[r²SCAN linear response] FeB in Cmcm, #63, transition: Curie: Curie temperature T_C in the mean-field approximation (linear-response method) = 1165 K, Weiss temperature from linear-response exchange parameters = 1165 K, linear-response magnon bandwidth W = 568 meV [observed: FeB (Pnma): Curie-Weiss temperature = 625 K]
[r²SCAN linear response] D019 Fe3Ga in P63/mmc, transition: Curie: Curie temperature T_C in the mean-field approximation (linear-response method) = 1736 K, Weiss temperature from linear-response exchange parameters = 1736 K, linear-response magnon bandwidth W = 522 meV, D_sw (linear response) = 366 meV Å²